Simulation summary

We ran r²SCAN+rVV10//rev-vdW-DF2 on the reaction Sc(Me-amd)Cp2* → Sc(cyclo[CCHCHCHCH])(Me-amd)(Cp)* + H* on Sc/Si-terminated ScSi(010) (axes c < a < b) (Me-amd: N,N'-dimethylacetamidinate) (remark: the same calculation in rev-vdW-DF2 missed its lab check; an adsorbate's ring lies on the surface, and has nearly left its metal) and found that its reaction barrier measured from the adsorbed reactant is 0.99 eV.
We ran r²SCAN on carbon at an interstitial site in zircon-type ZrSiO₄ (minimum-energy geometry along the jump path) (remark: a rival form or path lies close; not checked against measurements) and found that its minimum eigenvalue of the elastic dipole tensor P(q = -2), electron chemical potential at the VBM (positive for a defect that expands the host) is 11.3 eV, its second-largest principal value of the elastic dipole tensor Pij at q = -2 with the Fermi level at the valence band edge (positive sign for expansion) is 15.5 eV and its elastic dipole tensor, max. principal value (q = -2, EF at VBM, > 0 for expansion) is 23.0 eV.
When a substitutional osmium impurity at the gallium site in cubic gallium phosphide (charge 0, spin 1/2, about C3v symmetry, nucleus: P with 1 Os at 2.30 Å and 3 Ga at 2.37 Å, 2.3 Å from the atom with the most spin) is calculated with r²SCAN on HSE06 geometries (remark: the isotropic part lacks core polarization), the isotropic ³¹P hyperfine coupling constant is 108 MHz and the ³¹P anisotropic hyperfine coupling constant b (A∥ = a + 2b) is 29.8 MHz.
We ran RPBE on r²SCAN geometries on Y on W's site in amorphous W36Si14N50 (mean over sites) (remark: not checked against measurements; a learned potential made the glass) and found that its substitutional formation energy referenced to bulk Y and bulk W is -1.92 eV.